Simulation summary

We ran HSE06+D3(BJ) on Hf<sub>2</sub>ZrTaSe<sub>2</sub>Te<sub>6</sub> in P1 and found that its calculated band gap is 0.0 eV.

When RuPtO<sub>4</sub> in Cmmm (ε<sub>biax</sub> = -2.4% in the (001) plane) is calculated with HISS (remark: doubtful: the run may have ended in a false, metastable or unconverged electronic or spin state), the lowest optical phonon at the zone centre (negative if imaginary) is -748.2 cm⁻¹.

When Zr<sub>3</sub>GeO<sub>8</sub> in I-42m (ε<sub>biax</sub> = -1% in the (110) plane) is calculated with HSE06, the calculated smallest direct gap is 5.878 eV.

We ran WC on full-Heusler MnCo<sub>2</sub>Al (ε<sub>biax</sub> = -0.8% in the (001) plane) and found that its density of states within about 0.2 eV of the Fermi level is 0.528 states/eV per atom, its mean Fermi velocity is 1.630 10⁵ m/s, its spin polarisation near the Fermi level is 84.78 % and its largest spin moment on one atom is 2.562 μB.

When Ca<sub>6</sub>PtO<sub>8</sub> in Fm-3m is calculated with RS-DDH, the calculated smallest direct gap is 4.528 eV.

We ran r2SCAN on NbMo<sub>3</sub>Al<sub>4</sub> in Pm and found that its density of states within about 0.2 eV of the Fermi level is 0.475 states/eV per atom.

We ran MS-B86bl on Co<sub>4</sub>PtNi in P6/mmm (at a pressure of 6 GPa) and found that its calculated band gap is 0.0 eV.

When BSi<sub>2</sub>P in I-42d is calculated with r2SCAN, the transverse speed of sound in a polycrystal is 6.308 km/s and the elastic Debye temperature is 835.0 K.

We ran PBEsol+DMFT on Cu3Au-type Pd<sub>3</sub>Sn (ε<sub>biax</sub> = -1.5% in the (111) plane) and found that its largest lasting moment of a d shell in the paramagnet is 0.018 μB, its largest instantaneous moment of a d shell is 0.673 μB and its mass enhancement of the quasiparticles is 1.026.

When rock-salt GaN in Fm-3m is calculated with PBEsol (remark: doubtful: two programs disagree under PBEsol), the mean lattice thermal conductivity at 300 K is 9.006 W/(m K) and the mean lattice thermal conductivity at 300 K with a single isotope of each element is 9.053 W/(m K). Experimentally, GaN (P63mc) has a thermal conductivity of 2 W/(cm K) (300 K).

When YSc<sub>2</sub>InN<sub>4</sub> in Cmmm is calculated with PBEsol, the calculated band gap is 0.7 eV.

We ran PBEsol on Ag<sub>2</sub>Ga<sub>2</sub>SeTe<sub>3</sub> in C2 (remark: doubtful: the gap is so narrow that the bands may be inverted) and found that its hole mass (harmonic mean over directions) is 0.078 m_e.

When NbTi<sub>2</sub> in Fd-3m is calculated with SevenNet-l3i5 (machine-learned potential), the shear modulus (Hill average) is 15.82 GPa, the Young's modulus (Hill average) is 45.04 GPa, the elastic constant C11 is 115.5 GPa, the elastic constant C12 is 90.35 GPa, the elastic constant C44 is 18.42 GPa and the Poisson's ratio (Hill average) is 0.424.

When InAlGa2As2Sb2 in Pm is calculated with HSE06, the formation energy is -0.3 eV/atom.

When Al<sub>5</sub>As<sub>4</sub>Sb in I-4m2 is calculated with PET-OMat-S (machine-learned potential), the bulk modulus is 63 GPa.

We ran PBEsol on MgCd2CuO4 in R3m and found that its formation energy is -1.2 eV/atom.

We ran r2SCAN on Y<sub>3</sub>Sc<sub>2</sub>In<sub>2</sub>N<sub>7</sub> in I4/mmm and found that its volume is 13 Å³/atom.

When Ga<sub>3</sub>AlPAs<sub>3</sub> in Pmm2 (-1.5% [010] uniaxial strain) is calculated with GFN1-xTB (tight binding), the energy relative to the unstrained cell is 1.475 meV/atom and the uniaxial stress, positive in tension is -1.388 GPa.

We ran HSE06 on YbIn<sub>2</sub>Sb<sub>2</sub> in P-3m1 (lattice fixed to that of YbCd<sub>2</sub>Sb<sub>2</sub>) and found that its density of states within about 0.2 eV of the Fermi level is 0.345 states/eV per atom.

When HfTi<sub>2</sub>SnC<sub>4</sub> in P3m1 is calculated with PET-OMat-S (machine-learned potential), the shear modulus (Hill average) is 51.59 GPa, the Young's modulus (Hill average) is 138.4 GPa, the elastic constant C11 is 237.5 GPa, the elastic constant C12 is 141.1 GPa, the elastic constant C13 is 102.2 GPa and the elastic constant C33 is 174.8 GPa.

When InGa<sub>2</sub>N<sub>3</sub> in P3m1 (ε<sub>biax</sub> = +1.2% in the (0001) plane) is calculated with ωB97X, the calculated smallest direct gap is 6.208 eV.

We ran PBEsol on Ca3In2O6 in I4/mmm and found that its lowest optical phonon at the zone centre (negative if imaginary) is -158.5 cm⁻¹, its mean electronic relative permittivity is 4.343 and its long-wavelength refractive index (mean over directions) is 2.084.

We ran PBEsol on ZrNbN<sub>2</sub> in Pmma (remark: without LO-TO splitting) and found that its highest zone-center phonon frequency is 667 cm-1.

We ran PBEsol on TaNi<sub>2</sub>In in Fm-3m and found that its lowest optical phonon at the zone centre (negative if imaginary) is 138.7 cm⁻¹.

When Sr2P2O7 in C2/m is calculated with HSE06, the calculated smallest direct gap is 7.015 eV.

When AgBS<sub>2</sub> in I-42d (ε<sub>biax</sub> = -3% in the (001) plane) is calculated with r2SCAN, the energy relative to the unstrained cell is 10.76 meV/atom and the mean in-plane stress, positive in tension is -3.626 GPa.

We ran LDA on AlSiTe3 in C2/m and found that its volume is 28 Å³/atom.

We ran LDA+U on Sr<sub>2</sub>AlAsO<sub>6</sub> in Fm-3m and found that its calculated band gap is 1.3 eV.

We ran AM05 on Cs2Pb2I3Cl2Br in Amm2 (remark: doubtful: the cell and its end members may not have kept one structure) and found that its energy of mixing from Cs2Pb2Cl5Br and Cs2Pb2I5Br in the Amm2 structure is 8.961 meV/atom.

We ran MACE-MPA-0 (machine-learned potential) on FeRhSi<sub>2</sub> in P4/mmm (remark: without LO-TO splitting) and found that its highest zone-center phonon frequency is 330 cm-1.

We ran r2SCAN on Hf<sub>4</sub>Nb<sub>4</sub>ZnIn in Cmmm and found that its density of states within about 0.4 eV of the Fermi level is 0.884 states/eV per atom, its shear modulus (Hill average) is 52.24 GPa, its Young's modulus (Hill average) is 138.1 GPa, its highest zone-centre vibration of the computed cell is 219.8 cm⁻¹, its energy of mixing from Hf2Nb2In and Hf2Nb2Zn in the I4/mmm structure is 8.438 meV/atom and its Poisson's ratio (Hill average) is 0.322.

We ran PBEsol on InAlN<sub>2</sub> in Pmn2<sub>1</sub> and found that its lowest optical phonon at the zone centre (negative if imaginary) is 101.3 cm⁻¹, its mean lattice thermal conductivity at 300 K is 63.58 W/(m K) and its mean lattice thermal conductivity at 300 K with a single isotope of each element is 63.97 W/(m K).